Computed values

Task: estimate the DFT-r2SCAN result for P-for-Si substitution at the Σ11 (113)[1-10] symmetric tilt grain boundary in cubic fluorite-type NiSi2 (solute on the roomiest Si site, 0.72 nm² of boundary per solute atom) (remark: not checked against measurements).
Answer: bulk-to-segregation-site energy difference for the solute, substitutional in bulk NiSi2 as reference (negative = exothermic segregation) -0.69 eV